First-principles data

Formula	Case	Method	Remark	Isotropic ¹⁷O hyperfine constant a_iso [MHz]	¹⁷O hyperfine principal value (smallest in magnitude) [MHz]	Intermediate-magnitude principal value of the ¹⁷O hyperfine tensor [MHz]	Largest-magnitude principal value of the ¹⁷O hyperfine tensor [MHz]
low-density amorphous InGaZnO4 (5.24 g/cm³)	O atom (neighbours Ga at 1.81 Å (which has 3 O), Zn at 1.94 Å (4 O), Zn at 1.95 Å (4 O); 2.88 Å from the defect) at an O vacancy (charge +1; the missing O was bonded to 2 Ga and 1 Zn; nearest metals Ga at 1.7 Å, Ga at 1.8 Å, Zn at 3.3 Å, Ga at 3.9 Å and In at 3.9 Å)	DFT-r2SCAN	not checked against measurements; a learned potential made the glass; this form is never the stable one in HSE06	-40.9	-30.5	-30.7	-61.6